DFT results

Calculations on diffusion of O along the Σ9 (114)[1-10] symmetric tilt grain boundary of fcc Au with r2SCAN (remark: this method missed its lab check) yield an energy of the substitutional O above the most stable state of O there of 0.28 eV and an energy of the interstitial O above the most stable state of O there of 0.00 eV.
Calculations on O diffusion along the bcc Mo Σ3[1-10](111) STGB with r2SCAN (remark: this method missed its lab check) yield an energy of the substitutional O above the most stable state of O there of 0.87 eV and an energy of the interstitial O above the most stable state of O there of 0.00 eV.